First-principles data

- CdI2-type iron dibromide in P$\bar{3}$m1, Ag-for-Fe substitution (Ag$_{\mathrm{Fe}}$), 25% Ag: rev-vdW-DF2 lattice constant a 3.777 Å, lattice constant c 6.137 Å, mean distance from the doped site to its 6 nearest neighbours 2.758 Å, change in volume per atom 4.361 %